Simulation summary

Within r2SCAN+SOC, SrP3 in C2/m (remark: The undoped crystal's own electrons and holes change the coefficient by 10 μV/K or more up to 10¹⁹ per cm³ at 300 K, up to 10²⁰ at 600 K and up to 10²⁰ at 900 K, and the second set's often at heavier doping and lower temperature too. Those values hang on the gap, and on giving electrons and holes the same relaxation time. r2SCAN can close a real gap. HSE06 gives these bands a gap of 0.31 eV) is found to have a ni at room temperature of 2.9e+18 cm^-3, a ni at 600 K of 1.1e+19 cm^-3 and a ni at 900 K of 2.6e+19 cm^-3.
Within r2SCAN+U, FeZnF4 in Cmmm is found to have a maximum phonon wavenumber of 532 1/cm, a highest long-wavelength LO phonon frequency ωLO of 529 1/cm, an average phonon frequency of 257 1/cm, a first-moment Debye temperature of 492 K, a maximum phonon gap width Δω_max of 0 1/cm and a zero-point energy of 47.7 meV per atom.